First-principles data

r2SCAN gives As11 Si15 (101) (space group P2/m) a WF of 5.03 eV. r2SCAN gives Nb2 O3 Ti1 (space group P4/mmm) a density of 6.47 g/cc, an E_compound − E_competing phases of 20 meV per atom, a cohesive energy (E_coh) of 6.75 eV per atom and a DOS at EF of 0.20 per eV per atom. linear response in r2SCAN gives trigonal BaSi2 (space group P-3m1) an electron-phonon interaction constant λ of 0.35. r2SCAN predicts that LiMgSc6Zr4N12 (space group Fmm2) (spin-orbit: if heavy) has an electrical resistivity due to phonon scattering at room temperature in the direction of highest conductivity (r²SCAN plus any spin-orbit coupling correction) of 23.80 μΩ·cm, a r2SCAN electrical resistivity anisotropy ratio (max/min, including any SOC correction) of 1.57, a phonon contribution to the resistivity at 77 K from Ziman's formula with the r2SCAN functional and any spin-orbit coupling (SOC) correction of 1.35 μΩ·cm, a phonon-limited temperature coefficient of resistivity α (300 K) of 0.512 % per K, an electron Drude lifetime τD at room temperature from r2SCAN, with spin–orbit correction if any of 20.0 fs and a plasma frequency ωp (r²SCAN, with any spin-orbit correction) of 2.83 eV. r2SCAN predicts that Mg1 N4 Si1 W1 (space group R3) (NM calculation) has an average volume per atom of 13.3 A^3/atom. r2SCAN predicts that orthorhombic MnCoGe (112) has a specific surface energy of 1.62 J m⁻². r2SCAN+rVV10 gives O2 Pb1 Pd1 (space group Imma) a K0 of 101 GPa. r2SCAN+rVV10 predicts that Cu1 O4 Pd3 (010) (space group Cmmm) has a WF of 5.59 eV.